{"compound": "m-HfO2", "system": "Al_Hf-La_Hf complex, q = -1, S = 1/2, approximately C1 symmetry", "method": "DD-PBE0 on HSE06 geometries", "remark": "this charge is never the stable one", "integrated spin density summed over all Al sites [electrons]": 0.00, "integrated spin density summed over all Hf sites [electrons]": -0.02, "integrated spin density summed over all La sites [electrons]": 0.01, "integrated spin density summed over all O sites [electrons]": 1.01}
{"compound": "YAG (Y3Al5O12)", "system": "Be_Al center, Wyckoff position 24d, coordinated by 4 O at an average distance of 1.77 Å", "method": "DFT-HSE06", "remark": "the host's gap may be too narrow; not checked against measurements", "(3+/2+) level relative to the valence band maximum [eV]": 0.60, "(3+/2+) level's depth below the conduction band minimum [eV]": 5.68, "(2+/-) level relative to the valence band maximum [eV]": 1.10, "(2+/-) level's depth below the conduction band minimum [eV]": 5.18}
{"compound": "beta-Ga2O3", "system": "Mg_Ga-V_Ga complex, Ga sites with 4 O ligands, mean bond length 1.84 Å, and 4 O ligands, mean bond length 1.84 Å, net spin moment 1 μB when the charge is +1 and 2 μB when it is 0, metastable geometry at charge 0", "method": "DFT-r2SCAN", "remark": "the same atoms are lower as another defect; one charge is never the lowest (negative U); the pair isn't bound at some charges; the host also self-traps holes; from an extrapolated curve; such barriers missed their lab check, and real ones can be far lower", "classical hole-capture energy barrier from the crossing of the configuration-coordinate curves, initial charge 0 [eV]": 0.55, "E_b (Marcus), hole capture, q = 0 [eV]": 0.65}
{"compound": "iridium(111) carrying a quarter monolayer of oxygen in fcc hollows, (2×2)", "system": "band of the skeletal bend at CH bonded to two C and Ru (mixed with the antisymmetric Ru-C stretch of CH bonded to two C and Ru; 2 modes per cell) at the reacting site after the step RuCp2 → Ru(C5H5)* + C5H5*, 1.0 nm² supercell", "method": "DFT-PBEsol", "remark": "not checked against measurements; the product may have lower forms", "IR intensity per cell with the field normal to the surface [km/mol]": 0.3}
{"compound": "amorphous In-Zn-O with In:Zn = 1:3", "system": "Zn atom (bonded to 5 O; 3.86 Å from the defect) at an O vacancy with one H 2.5 Å away (charge -1; as H on metal; the missing O was bonded to 1 In and 3 Zn; the metals nearest to the vacant site are Zn at 1.5 Å, Zn at 1.7 Å, In at 2.1 Å, Zn at 2.1 Å and Zn at 3.1 Å)", "method": "DFT-r2SCAN", "remark": "such values missed their lab check; a learned potential made the glass; it may ionize in a larger cell; metals trap two of the electrons, and in HSE06 such forms are almost never as stable as charge +1; the sign means little, as η is near 1", "⁶⁷Zn quadrupole coupling constant (C_Q) [MHz]": 12.1, "quadrupole asymmetry parameter η": 0.91}
{"compound": "amorphous In-Ga-Zn oxide (In:Ga:Zn = 2:1:3)", "system": "O atom (bonded to 2 In and 1 Zn; 3.81 Å from the defect) at an O vacancy holding one H (charge +1; as H on metal; the missing O was bonded to 4 In; nearest metals In at 2.1 Å, In at 2.2 Å, In at 2.4 Å, In at 2.7 Å and Zn at 3.0 Å)", "method": "HSE06 on r²SCAN geometries", "remark": "such values missed their lab check; a learned potential made the glass", "¹⁷O quadrupolar coupling constant C_Q [MHz]": 4.85}
{"compound": "amorphous In-Ga-O with In:Ga = 1:5", "system": "O atom (neighbours Ga at 1.96 Å (which has 4 O), Ga at 1.97 Å (4 O), In at 2.18 Å (5 O), In at 2.38 Å (6 O); 2.25 Å from the defect) at an O vacancy (charge +2; the missing O was bonded to 1 In and 2 Ga; nearest metals Ga at 2.1 Å, In at 2.3 Å, Ga at 3.1 Å, Ga at 3.5 Å and In at 3.6 Å)", "method": "r²SCAN with half a core hole", "remark": "such values missed their lab check; a learned potential made the glass", "defect-induced shift of the same atom's O K-edge onset [eV]": 0.33, "shift in the center of gravity of the O K-edge absorption relative to the same atom without the defect [eV]": -0.06}
{"compound": "amorphous In-Ga-O with In:Ga = 3:1", "system": "Ga atom (bonded to 4 O; to 6 O without the defect; 2.04 Å from the defect) at an O vacancy (charge +2; the missing O was bonded to 2 In and 1 Ga; nearest metals Ga at 2.0 Å, In at 2.5 Å, In at 3.0 Å, In at 3.2 Å and Ga at 3.4 Å)", "method": "DFT-r2SCAN", "remark": "not checked against measurements; a learned potential made the glass; includes a lasting rearrangement of the glass; without the cell's charged background, about 0.2 eV higher per unit of positive charge; with the core hole its sign may differ", "Ga 1s binding energy shift in the initial-state approximation, relative to the Ga mean in the pristine film [eV]": 0.06, "initial-state Ga 1s core-level binding energy shift relative to the same atom in the defect-free structure [eV]": 0.04}
{"compound": "HfH(NH)F* → HfHF* + NH* on Hf/N-terminated HfN(100)", "method": "r²SCAN+rVV10//rev-vdW-DF2", "remark": "the same calculation in rev-vdW-DF2 missed its lab check", "intrinsic activation energy of the surface step, from the adsorbed reactant [eV]": 2.39}
{"compound": "nickel silicide NiSi2", "space_group": "Fm-3m, No. 225", "system": "Y_Ni center, element-rich limits at μ_i = μ_i(pure element) or where a vacancy formation energy reaches zero, other compounds neglected", "method": "RPBE on r²SCAN geometries", "remark": "not checked against measurements", "solution energy of Y under Ni-rich conditions, relative to bulk Y [eV]": 4.13, "solution energy of Y under Si-rich conditions, relative to bulk Y [eV]": 3.19}
{"compound": "CO adsorbed on hydroxylated monoclinic ZrO2(001), with 7.5 bridging OH per nm²", "system": "coverage 0.93 per nm², intact", "method": "r²SCAN+rVV10", "shortest C-Zr bond length between adsorbate and surface [angstrom]": 2.58, "largest adsorption-induced change in C-O bond length [angstrom]": -0.002}
{"compound": "amorphous indium gallium zinc oxide with an atomic ratio of In:Ga:Zn = 1:2:1", "system": "O atom (bonded to 1 In, 1 Ga and 1 Zn; 2.12 Å from the defect) at interstitial H (charge -1; as a hydroxyl; nearest metals Ga at 2.4 Å, Ga at 2.4 Å, In at 2.8 Å, Ga at 2.9 Å and Ga at 3.0 Å)", "method": "LAK on r²SCAN geometries", "remark": "such values missed their lab check; a learned potential made the glass; it may ionize in a larger cell; metals trap two of the electrons, and in HSE06 such forms are almost never as stable as charge +1; includes a lasting rearrangement of the glass", "¹⁷O quadrupolar coupling constant C_Q [MHz]": -2.99}